First-principles data

Task: estimate the HSE06 hybrid DFT result for CdZn4Se2Te3 (R3m) (-1% uniaxial strain along [1-100]).
Answer: calculated smallest direct gap 1.061 eV, energy relative to the unstrained cell 0.529 meV/atom and uniaxial stress, positive in tension -0.607 GPa